r2SCAN+rVV10 gives zinc iodide (P3m1, No. 156) a modulus of rigidity of 6 GPa and a tensile modulus of 17 GPa.
r2SCAN+rVV10 gives the (121) surface of Yb3SiO (Pnma) an electron work function of 2.9 eV.
r²SCAN predicts that Hf$_{20}$KHTe$_8$ (Pm, No. 6) has a bulk modulus of 34 GPa.
r²SCAN predicts that ordered Cu$_3$Se$_{1.5}$S$_{0.5}$ (Cmm2, No. 35) (remark: the magnetic order is undecided) has a maximum local moment m$_{max}$ of 0.12 μ_B, a μ_0M_s of 0.07 T, a magnitude of the spin polarization at the Fermi level of 24 % and a magnetic energy difference ΔE = E$_{other}$ − E$_{FM}$ (lowest-energy other order) of 2 meV per magnetic atom.